Simulation summary

Calculations on a Zn atom (neighbours O at 1.89, 1.92 and 1.92 Å; H at 1.68 Å; nearest metal Ga at 2.82 Å; 1.68 Å from the defect) at an O vacancy holding two H (charge +1; as two H on metals; the missing O was bonded to 2 In and 2 Zn; nearest metals In at 2.0 Å, In at 2.2 Å, Zn at 2.2 Å, Zn at 2.3 Å and Ga at 3.4 Å) in underdense amorphous InGaZnO₄ of density 5.24 g/cm³ with LAK on r2SCAN geometries (remark: a learned potential made the glass; the isotropic part lacks core polarization; this form is never the stable one in HSE06) yield an isotropic ⁶⁷Zn hyperfine coupling of -42.8 MHz, a principal ⁶⁷Zn hyperfine value (smallest in size) of -27.0 MHz, a principal ⁶⁷Zn hyperfine value (middle in size) of -36.4 MHz and a principal ⁶⁷Zn hyperfine value (largest in size) of -65.0 MHz.
With ωB97X-D3(BJ), we obtain for the vapor-phase oxidative addition (OA) step Co(CH₂CHCH₂)(CO)₂ + SiH₂Cl₂ → CoH(CH₂CHCH₂)(SiHCl₂)(CO)₂ (remark: a species has a lower, rearranged form; the bond is only partly broken in the product) a Hirshfeld charge on the Co in the product of -0.05 e.
With HSE06 ΔSCF on r2SCAN+rVV10 geometries, we obtain for a surface O atom (bonded to H and 2 Hf, and to Mo of the adsorbate; donating an H bond to O; 1.3 Å below the adsorbate-free surface's top heavy atom) beside the adsorbed product of the step N-H* + MoO2Cl2 → N-MoO2Cl* + HCl on aminated monoclinic HfO2(001), with 3.8 bridging NH2 and 3.8 bridging OH per nm² (coverage 0.95 per nm²) (remark: its lab check passed, but had no case like this; the surface is metastable, as it has a lower form; the product may have lower forms) a core-level O 1s binding energy (from the vacuum level of the adsorbate-free surface, calibrated to one measured line) of 536.13 eV and a core-level O 1s binding-energy shift (relative to the substrate's own line) of 1.43 eV.
With RPBE//rev-vdW-DF2, we obtain for the reaction HfCl4* + Si* → HfCl3* + SiCl* on Si-terminated HfSi(210) (axes b < c < a) (remark: this method puts whole depositions too far uphill) a reaction energy (each species adsorbed separately) of 0.34 eV.